Relaxed structures from a DFT study of SiH3CH3 adsorbed on Si-terminated MnP-type RhSi(011) (axes b < a < c) precovered with 12.6 Si per nm²

They can include metastable forms and reference structures, such as a clean host or a free molecule. Learned potentials proposed many of the starting structures, and made any amorphous part.

A slab (CH6Rh48Si69), relaxed in rev-vdW-DF2 with the first 48 atoms held:
124
Lattice="13.2151 0 0 -5.5688 11.9845 0 0 0 27.5" pbc="T T F"
Si 12.645 1.027 6
Si 5.431 1.414 6
Si 7.949 4.023 6
Si 0.735 4.41 6
Si 3.253 7.019 6
Si 9.255 7.406 6
Si -1.443 10.016 6
Si 4.559 10.403 6
Rh 10.353 0.718 6.726
Rh 1.421 2.201 6.726
Rh 5.657 3.714 6.726
Rh 9.94 5.197 6.726
Rh 0.961 6.71 6.726
Rh 5.244 8.194 6.726
Rh -3.735 9.707 6.726
Rh 0.548 11.19 6.726
Rh 3.475 0.243 6.992
Rh 7.711 1.756 6.992
Rh -1.221 3.239 6.992
Rh 3.015 4.752 6.992
Rh 7.298 6.235 6.992
Rh -1.681 7.748 6.992
Rh 2.602 9.231 6.992
Rh 6.838 10.744 6.992
Si 3.701 2.543 7.718
Si 9.702 2.93 7.718
Si -0.995 5.539 7.718
Si 5.006 5.926 7.718
Si 7.524 8.535 7.718
Si 0.31 8.922 7.718
Si 2.828 11.531 7.718
Si -4.386 11.918 7.718
Si 0.161 2.173 8.795
Si 6.162 2.559 8.795
Si 8.68 5.169 8.795
Si 1.466 5.556 8.795
Si 3.984 8.165 8.795
Si -3.23 8.552 8.795
Si -0.712 11.161 8.795
Si 5.289 11.548 8.795
Rh 6.848 0.35 9.521
Rh 11.084 1.863 9.521
Rh 2.152 3.346 9.521
Rh 6.388 4.859 9.521
Rh -2.544 6.343 9.521
Rh 1.692 7.856 9.521
Rh 5.975 9.339 9.521
Rh -3.004 10.852 9.521
Rh 4.213 1.4 9.785
Rh 8.453 2.929 9.818
Rh -0.473 4.404 9.804
Rh 3.763 5.916 9.82
Rh 8.057 7.401 9.791
Rh -0.949 8.913 9.787
Rh 3.342 10.389 9.769
Rh 7.591 11.932 9.763
Si 9.101 0.704 10.537
Si 1.941 1.082 10.518
Si 4.446 3.689 10.529
Si 10.451 4.091 10.489
Si -0.291 6.72 10.51
Si 5.808 7.052 10.497
Si 8.249 9.717 10.464
Si 1.072 10.065 10.478
Si 4.744 9.384 11.547
Si 5.619 0.392 11.581
Si 11.617 0.798 11.572
Si 0.945 3.388 11.598
Si 9.441 6.374 11.631
Si 2.237 6.764 11.571
Si -2.486 9.752 11.605
Si 6.937 3.809 11.665
Rh 6.766 10.614 12.233
Rh 3.323 0.104 12.387
Rh 7.623 1.555 12.408
Rh -1.37 3.053 12.375
Rh 2.916 4.558 12.44
Rh 7.155 6.118 12.441
Rh -1.78 7.545 12.407
Rh 2.486 9.082 12.362
Rh 4.485 7.059 12.541
Rh 8.732 8.559 12.529
Rh -0.228 10.053 12.457
Rh 0.682 1.126 12.639
Rh 4.983 2.585 12.614
Rh 9.204 4.065 12.558
Rh 0.265 5.562 12.579
Rh 4.099 11.541 12.638
Si 1.703 11.285 13.249
Si 2.656 2.347 13.35
Si 5.218 4.842 13.339
Si -2.055 5.329 13.339
Si 0.547 7.92 13.297
Si 6.392 8.4 13.26
Si -4.159 10.847 13.283
Si 9.972 1.824 13.367
Si -0.536 2.22 14.418
Si 1.883 5.532 14.383
Si 5.593 10.42 14.389
Si 3.076 7.699 14.474
Si 6.482 1.432 14.552
Si -1.932 11.218 14.634
Si 3.249 10.064 14.738
Si 7.365 11.895 14.839
Si 9.028 4.875 14.865
Si 7.619 6.777 14.865
Si -2.001 7.74 14.874
Si 4.127 1.507 15.019
Si 8.529 2.581 15.029
Si -0.202 4.498 14.955
Si 5.212 6.482 15.01
Si 9.049 8.616 14.999
Si -0.325 9.501 15.018
Si 1.375 11.161 15.791
Si -2.124 5.583 15.906
Si -3.992 10.782 15.879
H 3.386 4.478 16.71
H 1.652 1.983 17.138
H 0.756 3.351 17.851
C 1.64 2.705 17.969
Si 3.216 3.725 17.994
H 4.419 2.857 18.179
H 1.525 2.141 18.906
H 3.173 4.722 19.107

A slab (CH6Rh48Si69), relaxed in rev-vdW-DF2 with the first 48 atoms held:
124
Lattice="13.2151 0 0 -5.5688 11.9845 0 0 0 27.5" pbc="T T F"
Si 12.645 1.027 6
Si 5.431 1.414 6
Si 7.949 4.023 6
Si 0.735 4.41 6
Si 3.253 7.019 6
Si 9.255 7.406 6
Si -1.443 10.016 6
Si 4.559 10.403 6
Rh 10.353 0.718 6.726
Rh 1.421 2.201 6.726
Rh 5.657 3.714 6.726
Rh 9.94 5.197 6.726
Rh 0.961 6.71 6.726
Rh 5.244 8.194 6.726
Rh -3.735 9.707 6.726
Rh 0.548 11.19 6.726
Rh 3.475 0.243 6.992
Rh 7.711 1.756 6.992
Rh -1.221 3.239 6.992
Rh 3.015 4.752 6.992
Rh 7.298 6.235 6.992
Rh -1.681 7.748 6.992
Rh 2.602 9.231 6.992
Rh 6.838 10.744 6.992
Si 3.701 2.543 7.718
Si 9.702 2.93 7.718
Si -0.995 5.539 7.718
Si 5.006 5.926 7.718
Si 7.524 8.535 7.718
Si 0.31 8.922 7.718
Si 2.828 11.531 7.718
Si -4.386 11.918 7.718
Si 0.161 2.173 8.795
Si 6.162 2.559 8.795
Si 8.68 5.169 8.795
Si 1.466 5.556 8.795
Si 3.984 8.165 8.795
Si -3.23 8.552 8.795
Si -0.712 11.161 8.795
Si 5.289 11.548 8.795
Rh 6.848 0.35 9.521
Rh 11.084 1.863 9.521
Rh 2.152 3.346 9.521
Rh 6.388 4.859 9.521
Rh -2.544 6.343 9.521
Rh 1.692 7.856 9.521
Rh 5.975 9.339 9.521
Rh -3.004 10.852 9.521
Rh 4.214 1.4 9.786
Rh 8.452 2.929 9.816
Rh -0.474 4.404 9.802
Rh 3.762 5.916 9.815
Rh 8.056 7.401 9.79
Rh -0.949 8.911 9.787
Rh 3.343 10.389 9.768
Rh 7.59 11.931 9.762
Si 9.101 0.704 10.539
Si 1.941 1.082 10.517
Si 4.447 3.689 10.527
Si 10.451 4.092 10.487
Si -0.289 6.717 10.517
Si 5.805 7.052 10.501
Si 8.249 9.716 10.465
Si 1.072 10.065 10.477
Si 4.744 9.382 11.547
Si 5.617 0.39 11.581
Si 11.617 0.797 11.57
Si 0.942 3.387 11.599
Si 9.44 6.372 11.631
Si 2.236 6.762 11.572
Si -2.487 9.749 11.604
Si 6.936 3.806 11.664
Rh 6.767 10.614 12.234
Rh 3.319 0.098 12.382
Rh 7.624 1.555 12.408
Rh -1.371 3.057 12.366
Rh 2.915 4.55 12.426
Rh 7.153 6.115 12.441
Rh -1.78 7.545 12.406
Rh 2.485 9.085 12.354
Rh 4.483 7.057 12.545
Rh 8.732 8.556 12.528
Rh -0.23 10.053 12.455
Rh 0.68 1.126 12.634
Rh 4.981 2.581 12.615
Rh 9.202 4.064 12.554
Rh 0.27 5.564 12.593
Rh 4.1 11.542 12.638
Si 1.701 11.287 13.245
Si 2.659 2.341 13.348
Si 5.212 4.84 13.338
Si -2.058 5.329 13.335
Si 0.551 7.918 13.301
Si 6.392 8.396 13.258
Si -4.158 10.845 13.282
Si 9.977 1.823 13.374
Si -0.559 2.209 14.415
Si 1.904 5.494 14.402
Si 5.589 10.404 14.387
Si 6.465 1.434 14.55
Si 3.061 7.692 14.468
Si -1.939 11.243 14.643
Si 3.24 10.056 14.727
Si 7.356 11.884 14.822
Si -0.211 4.485 14.949
Si 9.021 4.88 14.861
Si 7.605 6.777 14.869
Si -2.004 7.74 14.872
Si 8.511 2.589 15.008
Si 5.19 6.466 15.025
Si 9.044 8.614 15
Si -0.341 9.514 15.011
Si 4.112 1.537 15.062
Si 1.37 11.159 15.785
Si -2.128 5.578 15.897
Si -4.002 10.784 15.875
H 10.121 0.133 16.877
H 11.65 2.716 17.439
C 10.466 0.251 17.916
H 5.86 11.713 18.021
H 9.343 2.788 18.165
Si 10.644 2.071 18.339
H 4.165 11.742 18.571
H 11.097 2.251 19.75

A slab (CH6Rh48Si69), relaxed in rev-vdW-DF2 with the first 48 atoms held:
124
Lattice="13.2151 0 0 -5.5688 11.9845 0 0 0 27.5" pbc="T T F"
Si 12.645 1.027 6
Si 5.431 1.414 6
Si 7.949 4.023 6
Si 0.735 4.41 6
Si 3.253 7.019 6
Si 9.255 7.406 6
Si -1.443 10.016 6
Si 4.559 10.403 6
Rh 10.353 0.718 6.726
Rh 1.421 2.201 6.726
Rh 5.657 3.714 6.726
Rh 9.94 5.197 6.726
Rh 0.961 6.71 6.726
Rh 5.244 8.194 6.726
Rh -3.735 9.707 6.726
Rh 0.548 11.19 6.726
Rh 3.475 0.243 6.992
Rh 7.711 1.756 6.992
Rh -1.221 3.239 6.992
Rh 3.015 4.752 6.992
Rh 7.298 6.235 6.992
Rh -1.681 7.748 6.992
Rh 2.602 9.231 6.992
Rh 6.838 10.744 6.992
Si 3.701 2.543 7.718
Si 9.702 2.93 7.718
Si -0.995 5.539 7.718
Si 5.006 5.926 7.718
Si 7.524 8.535 7.718
Si 0.31 8.922 7.718
Si 2.828 11.531 7.718
Si -4.386 11.918 7.718
Si 0.161 2.173 8.795
Si 6.162 2.559 8.795
Si 8.68 5.169 8.795
Si 1.466 5.556 8.795
Si 3.984 8.165 8.795
Si -3.23 8.552 8.795
Si -0.712 11.161 8.795
Si 5.289 11.548 8.795
Rh 6.848 0.35 9.521
Rh 11.084 1.863 9.521
Rh 2.152 3.346 9.521
Rh 6.388 4.859 9.521
Rh -2.544 6.343 9.521
Rh 1.692 7.856 9.521
Rh 5.975 9.339 9.521
Rh -3.004 10.852 9.521
Rh 4.213 1.399 9.786
Rh 8.453 2.928 9.816
Rh -0.474 4.404 9.803
Rh 3.762 5.915 9.815
Rh 8.057 7.401 9.785
Rh -0.949 8.911 9.788
Rh 3.342 10.389 9.768
Rh 7.59 11.932 9.761
Si 9.101 0.705 10.535
Si 1.94 1.081 10.518
Si 4.446 3.688 10.526
Si 10.451 4.091 10.49
Si -0.29 6.717 10.518
Si 5.804 7.054 10.496
Si 8.25 9.716 10.462
Si 1.072 10.064 10.478
Si 4.741 9.38 11.545
Si 5.615 0.388 11.581
Si 11.617 0.797 11.571
Si 0.942 3.386 11.599
Si 9.442 6.371 11.63
Si 2.235 6.762 11.572
Si -2.488 9.747 11.605
Si 6.936 3.801 11.662
Rh 6.765 10.611 12.226
Rh 3.318 0.096 12.383
Rh 7.622 1.553 12.405
Rh -1.37 3.055 12.373
Rh 2.915 4.549 12.425
Rh 7.15 6.11 12.421
Rh -1.78 7.543 12.412
Rh 2.485 9.084 12.356
Rh 4.483 7.057 12.544
Rh 8.728 8.553 12.525
Rh -0.23 10.051 12.458
Rh 0.68 1.123 12.637
Rh 4.98 2.58 12.614
Rh 9.202 4.063 12.557
Rh 0.272 5.564 12.594
Rh 4.098 11.542 12.633
Si 1.701 11.284 13.248
Si 2.659 2.34 13.348
Si 5.214 4.841 13.335
Si -2.056 5.326 13.34
Si 0.553 7.918 13.303
Si 6.387 8.399 13.257
Si -4.161 10.842 13.283
Si 9.972 1.822 13.368
Si -0.545 2.212 14.418
Si 1.91 5.497 14.401
Si 5.587 10.42 14.38
Si 6.467 1.437 14.547
Si 3.066 7.696 14.468
Si -1.94 11.239 14.643
Si 3.245 10.06 14.735
Si 7.613 6.768 14.832
Si 7.361 11.888 14.837
Si 9.029 4.873 14.868
Si -1.998 7.74 14.881
Si 8.519 2.58 15.018
Si -0.203 4.488 14.953
Si 5.197 6.467 15.024
Si 9.049 8.608 14.991
Si -0.337 9.515 15.015
Si 4.113 1.533 15.059
Si 1.373 11.163 15.787
Si -2.122 5.578 15.904
Si -3.999 10.774 15.877
H 6.354 8.968 16.993
H 7.375 6.207 17.887
C 6.357 8.793 18.081
H 9.019 7.96 18.151
H 5.35 8.458 18.371
Si 7.65 7.517 18.558
H 6.554 9.755 18.577
H 7.648 7.292 20.034

A slab (CH6Rh48Si69), relaxed in rev-vdW-DF2 with the first 48 atoms held:
124
Lattice="13.2151 0 0 -5.5688 11.9845 0 0 0 27.5" pbc="T T F"
Si 12.645 1.027 6
Si 5.431 1.414 6
Si 7.949 4.023 6
Si 0.735 4.41 6
Si 3.253 7.019 6
Si 9.255 7.406 6
Si -1.443 10.016 6
Si 4.559 10.403 6
Rh 10.353 0.718 6.726
Rh 1.421 2.201 6.726
Rh 5.657 3.714 6.726
Rh 9.94 5.197 6.726
Rh 0.961 6.71 6.726
Rh 5.244 8.194 6.726
Rh -3.735 9.707 6.726
Rh 0.548 11.19 6.726
Rh 3.475 0.243 6.992
Rh 7.711 1.756 6.992
Rh -1.221 3.239 6.992
Rh 3.015 4.752 6.992
Rh 7.298 6.235 6.992
Rh -1.681 7.748 6.992
Rh 2.602 9.231 6.992
Rh 6.838 10.744 6.992
Si 3.701 2.543 7.718
Si 9.702 2.93 7.718
Si -0.995 5.539 7.718
Si 5.006 5.926 7.718
Si 7.524 8.535 7.718
Si 0.31 8.922 7.718
Si 2.828 11.531 7.718
Si -4.386 11.918 7.718
Si 0.161 2.173 8.795
Si 6.162 2.559 8.795
Si 8.68 5.169 8.795
Si 1.466 5.556 8.795
Si 3.984 8.165 8.795
Si -3.23 8.552 8.795
Si -0.712 11.161 8.795
Si 5.289 11.548 8.795
Rh 6.848 0.35 9.521
Rh 11.084 1.863 9.521
Rh 2.152 3.346 9.521
Rh 6.388 4.859 9.521
Rh -2.544 6.343 9.521
Rh 1.692 7.856 9.521
Rh 5.975 9.339 9.521
Rh -3.004 10.852 9.521
Rh 4.213 1.399 9.786
Rh 8.452 2.929 9.816
Rh -0.474 4.404 9.803
Rh 3.762 5.916 9.815
Rh 8.056 7.399 9.79
Rh -0.949 8.911 9.787
Rh 3.342 10.389 9.767
Rh 7.59 11.932 9.758
Si 9.1 0.706 10.535
Si 1.939 1.082 10.519
Si 4.447 3.689 10.528
Si 10.451 4.091 10.489
Si -0.29 6.718 10.517
Si 5.806 7.051 10.502
Si 8.251 9.715 10.46
Si 1.072 10.065 10.477
Si 4.741 9.377 11.545
Si 5.616 0.39 11.581
Si 11.617 0.798 11.57
Si 0.941 3.386 11.6
Si 9.439 6.373 11.632
Si 2.236 6.762 11.572
Si -2.487 9.749 11.605
Si 6.935 3.809 11.665
Rh 6.765 10.609 12.216
Rh 3.318 0.099 12.384
Rh 7.622 1.556 12.406
Rh -1.371 3.057 12.371
Rh 2.914 4.549 12.426
Rh 7.154 6.116 12.448
Rh -1.78 7.544 12.407
Rh 2.483 9.084 12.353
Rh 4.482 7.056 12.545
Rh 8.732 8.557 12.526
Rh -0.23 10.052 12.456
Rh 0.678 1.124 12.64
Rh 4.981 2.583 12.616
Rh 9.201 4.064 12.557
Rh 0.271 5.565 12.592
Rh 4.098 11.543 12.631
Si 1.701 11.286 13.245
Si 2.658 2.341 13.35
Si 5.211 4.843 13.342
Si -2.057 5.329 13.336
Si 0.551 7.919 13.302
Si 6.392 8.397 13.26
Si -4.161 10.844 13.281
Si 9.974 1.822 13.37
Si -0.558 2.211 14.421
Si 1.906 5.497 14.401
Si 5.589 10.415 14.369
Si 6.467 1.435 14.547
Si 3.062 7.696 14.469
Si -1.943 11.24 14.645
Si 3.244 10.059 14.727
Si 7.359 11.888 14.827
Si 9.014 4.881 14.86
Si 7.597 6.78 14.88
Si -2.006 7.743 14.873
Si 8.517 2.583 15.018
Si -0.211 4.489 14.951
Si 5.183 6.469 15.031
Si 9.04 8.613 14.999
Si -0.339 9.515 15.014
Si 4.113 1.534 15.058
Si 1.376 11.162 15.787
Si -2.132 5.581 15.895
Si -4.007 10.78 15.878
H 10.34 0.146 16.99
H 6.407 9.495 17.293
H 4.061 9.272 17.834
C 5.094 11.857 18.007
H 11.602 0.404 18.222
Si 5.317 10 18.19
H 9.896 0.237 18.708
H 5.683 9.657 19.597

A slab (CH6Rh48Si69), relaxed in rev-vdW-DF2 with the first 48 atoms held:
124
Lattice="13.2151 0 0 -5.5688 11.9845 0 0 0 27.5" pbc="T T F"
Si 12.645 1.027 6
Si 5.431 1.414 6
Si 7.949 4.023 6
Si 0.735 4.41 6
Si 3.253 7.019 6
Si 9.255 7.406 6
Si -1.443 10.016 6
Si 4.559 10.403 6
Rh 10.353 0.718 6.726
Rh 1.421 2.201 6.726
Rh 5.657 3.714 6.726
Rh 9.94 5.197 6.726
Rh 0.961 6.71 6.726
Rh 5.244 8.194 6.726
Rh -3.735 9.707 6.726
Rh 0.548 11.19 6.726
Rh 3.475 0.243 6.992
Rh 7.711 1.756 6.992
Rh -1.221 3.239 6.992
Rh 3.015 4.752 6.992
Rh 7.298 6.235 6.992
Rh -1.681 7.748 6.992
Rh 2.602 9.231 6.992
Rh 6.838 10.744 6.992
Si 3.701 2.543 7.718
Si 9.702 2.93 7.718
Si -0.995 5.539 7.718
Si 5.006 5.926 7.718
Si 7.524 8.535 7.718
Si 0.31 8.922 7.718
Si 2.828 11.531 7.718
Si -4.386 11.918 7.718
Si 0.161 2.173 8.795
Si 6.162 2.559 8.795
Si 8.68 5.169 8.795
Si 1.466 5.556 8.795
Si 3.984 8.165 8.795
Si -3.23 8.552 8.795
Si -0.712 11.161 8.795
Si 5.289 11.548 8.795
Rh 6.848 0.35 9.521
Rh 11.084 1.863 9.521
Rh 2.152 3.346 9.521
Rh 6.388 4.859 9.521
Rh -2.544 6.343 9.521
Rh 1.692 7.856 9.521
Rh 5.975 9.339 9.521
Rh -3.004 10.852 9.521
Rh 4.213 1.4 9.785
Rh 8.452 2.929 9.817
Rh -0.474 4.403 9.803
Rh 3.762 5.915 9.814
Rh 8.056 7.4 9.79
Rh -0.949 8.911 9.785
Rh 3.344 10.39 9.767
Rh 7.59 11.932 9.763
Si 9.101 0.705 10.537
Si 1.94 1.082 10.517
Si 4.447 3.689 10.527
Si 10.451 4.091 10.489
Si -0.289 6.717 10.514
Si 5.805 7.052 10.501
Si 8.248 9.716 10.465
Si 1.073 10.065 10.474
Si 4.745 9.381 11.547
Si 5.616 0.39 11.58
Si 11.616 0.798 11.572
Si 0.941 3.386 11.599
Si 9.438 6.372 11.63
Si 2.237 6.762 11.571
Si -2.489 9.748 11.604
Si 6.936 3.807 11.665
Rh 6.765 10.613 12.234
Rh 3.317 0.098 12.38
Rh 7.622 1.554 12.408
Rh -1.371 3.055 12.376
Rh 2.914 4.55 12.424
Rh 7.152 6.115 12.444
Rh -1.781 7.542 12.399
Rh 2.485 9.084 12.351
Rh -0.231 10.053 12.449
Rh 4.483 7.058 12.545
Rh 8.73 8.557 12.528
Rh 0.679 1.125 12.636
Rh 4.98 2.582 12.615
Rh 9.202 4.065 12.558
Rh 0.271 5.564 12.591
Rh 4.098 11.542 12.636
Si 1.7 11.284 13.245
Si 2.659 2.341 13.349
Si 5.211 4.841 13.34
Si -2.056 5.329 13.336
Si 0.552 7.918 13.296
Si 6.39 8.398 13.263
Si -4.16 10.845 13.284
Si 9.971 1.823 13.369
Si -0.543 2.213 14.419
Si 1.907 5.499 14.399
Si 5.586 10.415 14.388
Si 6.467 1.434 14.549
Si 3.06 7.694 14.466
Si -1.941 11.243 14.64
Si 3.24 10.056 14.733
Si 7.358 11.888 14.837
Si 9.019 4.878 14.863
Si 7.602 6.777 14.872
Si -2.002 7.742 14.862
Si 8.518 2.582 15.019
Si -0.205 4.49 14.955
Si 5.186 6.466 15.027
Si 9.045 8.612 15
Si -0.341 9.515 14.995
Si 4.114 1.537 15.061
Si 1.366 11.154 15.786
Si -2.126 5.583 15.897
Si -3.998 10.781 15.877
H 0.944 7.452 16.907
H -1.774 8.209 18.12
H -0.742 9.656 18.251
Si 0.626 7.572 18.366
C -0.899 8.636 18.633
H 0.413 6.193 18.902
H 1.814 8.171 19.045
H -1.137 8.709 19.705
